First-principles data

r²SCAN gives MgAg3Y2Se6 (C2/m, monoclinic) a states at the Fermi level of 0.33 per eV per atom.